DFT results

Within r2SCAN with HSE06 band edges, W at an interstitial site (W_i) in monoclinic ordered Sc0.125Al0.875N in Cm (chemically ordered alloy) (remark: a lower state may be missing) is found to have a minimum stable charge q_min of -2 e.

Bi-site Co (CoBi) in monoclinic Bi1 Sb1 Te3 in P2/m (chemically ordered alloy) was studied in r2SCAN+rVV10 with HSE06 band edges (remark: a charge may not be stable; a further charge may be stable; this method missed its lab check), where its minimum stable charge q_min equals -2 e.

Al-site Ni (NiAl) in cubic ordered In0.25Al0.75P in P-43m (chemically ordered alloy) was studied in DD-RSH-CAM (remark: this method missed its lab check), where its minimum stable charge q_min equals -1 e.

Hf-site Co (CoHf) in ordered Hf0.5Zr0.5O2 in Cmmm was studied in HSE06 (remark: a charge may not be stable; this method missed its lab check), where its minimum stable charge q_min equals -3 e.

C at an interstitial site (C_i) in cubic ordered Mg0.25Zn0.75Se in P-43m (chemically ordered alloy) was studied in DD-RSH-CAM (remark: a lower state may be missing; a charge may not be stable; this method missed its lab check), where its minimum stable charge q_min equals -2 e.

Fe at an interstitial site (Fe_i) in rhombohedral LiNbO3 in R3c was studied in r2SCAN with HSE06 band edges (remark: a lower state may be missing; a charge may not be stable; a further charge may be stable), where its minimum stable charge q_min equals -2 e.

Within DD-RSH-CAM, Sn on Pb's site in PbZrO3 in Pbam (on the 4g site with 4 O neighbours at a mean 2.50 Å) (remark: a further charge may be stable) is found to have a minimum stable charge q_min of -4 e.

Within HSE06, Rh on Mo's site in 2H-MoTe2 in P63/mmc (remark: a further charge may be stable) is found to have a minimum stable charge q_min of -1 e.

Within DD-RSH-CAM, Al-site Rh (RhAl) in tetragonal ordered In0.5Al0.5P in P-4m2 is found to have a minimum stable charge q_min of -2 e.

Ar at an interstitial site (Ar_i) in alpha-AlF3 was studied in r2SCAN with HSE06 band edges (remark: a lower state may be missing; a further charge may be stable), where its minimum stable charge q_min equals 0.00 e.

Within r2SCAN+rVV10 with HSE06 band edges, Ge-site C (CGe) in triclinic ordered GeSe0.25S0.75 in P-1 (ordered alloy, 2i site coordinated by 2 S and 1 Se, mean distance 2.47 Å) is found to have a minimum stable charge q_min of -2 e.

Within HSE06, Ta-site Ag (AgTa) in orthorhombic Ta3N5 (8f Wyckoff site, 6 N neighbours, mean distance 2.09 Å) (remark: a further charge may be stable) is found to have a minimum stable charge q_min of -4 e.

Al-site Sr (SrAl) in CuAu-I Ga0.5Al0.5As (chemically ordered alloy) was studied in DD-RSH-CAM (remark: a lower state may be missing; a further charge may be stable; this method missed its lab check), where its minimum stable charge q_min equals -1 e.

A bismuth dopant on an aluminum site in tetragonal ordered AlSb$_{0.5}$As$_{0.5}$ in P$\bar{4}$m2, no. 115 (an ordered alloy) was studied in HSE06 (remark: a further charge may be stable), where its minimum stable charge q_min equals 0.00 e.

Sb-site Mo (MoSb) in stibnite Sb2S3 in Pnma (Wyckoff 4c, CN = 5 (S), d_avg = 2.70 Å) was studied in DD-RSH-CAM (remark: the carriers may be the host's own; a further charge may be stable), where its minimum stable charge q_min equals -2 e.

Within r2SCAN with HSE06 band edges, Sr-site Nb (NbSr) in cubic SrTiO3 (remark: a lower state may be missing; a further charge may be stable) is found to have a minimum stable charge q_min of 1 e.